{"compound": "(Sc,Mo)-codoped HfO2 in the non-polar Pbcn phase, with Sc on 6.25% and Mo on 3.12% of cation sites", "system": "stress-free, Hf29Sc2MoO64 SQS supercell, one configuration", "method": "HSE06 on r²SCAN+rVV10 geometries", "remark": "not checked against measurements", "energy of the highest filled state with respect to the polar Pca2_1 phase's, with the anions as the alignment reference [eV]": -0.36, "CBM relative to the polar Pca21 phase's CBM, anion-aligned [eV]": 0.14}
{"compound": "(Sr,Ta)-codoped Hf0.5Zr0.5O2 in the non-polar Pbcn phase, with Sr on 6.25% and Ta on 12.5% of cation sites", "system": "stress-free, Hf13Zr13Ta4Sr2O64 SQS supercell, one configuration", "method": "HSE06 on r²SCAN+rVV10 geometries", "remark": "not checked against measurements", "energy of the highest filled state with respect to the polar Pca2_1 phase's, with the anions as the alignment reference [eV]": -0.19, "CBM relative to the polar Pca21 phase's CBM, anion-aligned [eV]": -0.01}